DFT results

Crystal, System, Theory, Remark, Result
short-circuited Ru(0001)/Pca2_1-Hf0.5Zr0.5O2(111)/Ru(0001) heterostructure, "6 cation planes thick, ordered alloy, hcp Ru strained to fit the film, abrupt single-domain model, polarization counted from cubic fluorite, with Mg in place of all the outermost cations and 1 O removed for each outermost cation at its top interface, at the top electrode", r2SCAN+rVV10, this method missed its lab check; includes any change in the interface's bonding, electron barrier change ΔΦn upon polarization switching (away from the electrode minus toward it) 0.62 eV; λ_eff 0.098 Å
"VN/ZnO/VN stack in short circuit ((0001)-oriented wurtzite film, N-terminated (111) electrodes)", "8 cation planes thick, rock-salt VN strained to fit the film, abrupt single-domain model", r2SCAN+rVV10, "this method missed its lab check; an electrode reconstructed; a band edge is near the Fermi level in r2SCAN+rVV10, so carriers may spill into the film; includes any change in the interface's bonding", electron barrier change ΔΦn upon polarization switching (away from the electrode minus toward it) 0.74 eV; λ_eff 0.041 Å
a shorted capacitor of wurtzite Al0.75Y0.25N (0001) between Zr-ended ZrN(111) electrodes, "8 cation planes thick, ordered alloy with zigzag chains of the rarer cation, rock-salt ZrN strained to fit the film, abrupt single-domain model", RPBE on r2SCAN+rVV10 geometries, "the same calculation in r2SCAN+rVV10 missed its lab check; carriers spilled into the film in r2SCAN+rVV10, so barriers and fields reflect a pinned band edge, not the interface; includes any change in the interface's bonding", electron barrier change ΔΦn upon polarization switching (away from the electrode minus toward it) -1.60 eV
wurtzite-phase Al0.67Sc0.33N(0001) layer between two tungsten (110) contacts held at the same potential, "8 cation planes thick, ordered alloy with zigzag chains of the rarer cation, bcc W strained to fit the film, abrupt single-domain model, with 1/3 N removed for each outermost cation at its top interface, at the bottom electrode", TASK on r2SCAN+rVV10 geometries, the same calculation in r2SCAN+rVV10 missed its lab check; includes any change in the interface's bonding, electron barrier change ΔΦn upon polarization switching (away from the electrode minus toward it) -0.53 eV
shorted metal-ferroelectric-metal structure of Pca2_1 HfO2(001) with Ti-terminated TiN(111) as top and bottom electrodes, "8 cation planes thick, rock-salt TiN strained to fit the film, abrupt single-domain model, polarization counted from cubic fluorite", RPBE on r2SCAN+rVV10 geometries, the same calculation in r2SCAN+rVV10 missed its lab check; includes any change in the interface's bonding, electron barrier change ΔΦn upon polarization switching (away from the electrode minus toward it) -0.13 eV
wurtzite-phase Al0.67Sc0.33N(0001) layer between two palladium (110) contacts held at the same potential, "8 cation planes thick, ordered alloy with zigzag chains of the rarer cation, fcc Pd strained to fit the film, abrupt single-domain model", spin-polarized r2SCAN+rVV10 on geometries relaxed without spin, the same calculation in r2SCAN+rVV10 missed its lab check; the electrode is strained by up to 5.6%; an electrode reconstructed; includes any change in the interface's bonding, electron barrier change ΔΦn upon polarization switching (away from the electrode minus toward it) 0.79 eV
wurtzite-phase AlN(0001) layer between two vanadium (111) contacts held at the same potential, "8 cation planes thick, bcc V strained to fit the film, abrupt single-domain model", PBEsol with a finer k-mesh on r2SCAN+rVV10 geometries, the same calculation in r2SCAN+rVV10 missed its lab check; an electrode reconstructed; includes any change in the interface's bonding, electron barrier change ΔΦn upon polarization switching (away from the electrode minus toward it) 0.28 eV
a shorted capacitor of polar (Pca21) Hf0.5Zr0.5O2 (111) between Pt(111) electrodes, "6 cation planes thick, ordered alloy, fcc Pt strained to fit the film, abrupt single-domain model, polarization counted from cubic fluorite, with 1/2 H added for each outermost cation at its top interface, at the bottom electrode", PBEsol on r2SCAN+rVV10 geometries, the same calculation in r2SCAN+rVV10 missed its lab check; an electrode reconstructed; includes any change in the interface's bonding, electron barrier change ΔΦn upon polarization switching (away from the electrode minus toward it) 0.05 eV
shorted metal-ferroelectric-metal structure of Pca2_1 Hf0.5Zr0.5O2(001) with O-terminated IrO2(100) as top and bottom electrodes, "8 cation planes thick, ordered alloy, rutile IrO2 strained to fit the film, abrupt single-domain model, polarization counted from cubic fluorite, with 1/2 N added for each outermost cation at its top interface, at the top electrode", LDA on r2SCAN+rVV10 geometries, the same calculation in r2SCAN+rVV10 missed its lab check; an electrode reconstructed; includes any change in the interface's bonding, electron barrier change ΔΦn upon polarization switching (away from the electrode minus toward it) 0.21 eV
ferroelectric orthorhombic (Pca2_1) HfO2(001) sandwiched between short-circuited Si-terminated CoSi2(001) electrodes, "8 cation planes thick, fluorite-type CoSi2 strained to fit the film, abrupt single-domain model, polarization counted from cubic fluorite", RPBE on r2SCAN+rVV10 geometries, the same calculation in r2SCAN+rVV10 missed its lab check; the electrode is strained by up to 5.6%; includes any change in the interface's bonding, electron barrier change ΔΦn upon polarization switching (away from the electrode minus toward it) 0.02 eV
polar orthorhombic Hf0.5Zr0.5O2(001) thin film (space group Pca2_1) with tantalum (001) top and bottom electrodes shorted together, "8 cation planes thick, ordered alloy, bcc Ta strained to fit the film, abrupt single-domain model, polarization counted from cubic fluorite", LDA on r2SCAN+rVV10 geometries, the same calculation in r2SCAN+rVV10 missed its lab check; includes any change in the interface's bonding, electron barrier change ΔΦn upon polarization switching (away from the electrode minus toward it) 0.25 eV
"shorted Hf0.5Zr0.5O2 FeCAP (Pca21 phase, (001) orientation) with RuAl(110) on both sides", "8 cation planes thick, ordered alloy, CsCl-type RuAl strained to fit the film, abrupt single-domain model, polarization counted from cubic fluorite", RPBE on r2SCAN+rVV10 geometries, the same calculation in r2SCAN+rVV10 missed its lab check; includes any change in the interface's bonding, electron barrier change ΔΦn upon polarization switching (away from the electrode minus toward it) -0.06 eV